DFT results

Calculations on LaSi2TaO8 (I-4m2) with DFT-PBEsol yield a length of lattice vector a of 6.868 Å and a lattice constant c of 5.979 Å.